According to r2SCAN, a V_O–H complex near the m-HfO2(001)/a-SiO2 interface (0.5 Å into the monoclinic HfO2 from interface 2) (remark: one site in one model; shallow levels aren't counted; the passivant doesn't stay bonded at the defect; includes a wider rearrangement of the stack; its depth differs with its charge) has a stable charge q for EF at the VBM of monoclinic HfO2 of 3 e and a lowest-formation-energy charge state for EF at the conduction band edge of m-HfO2 of -1 e.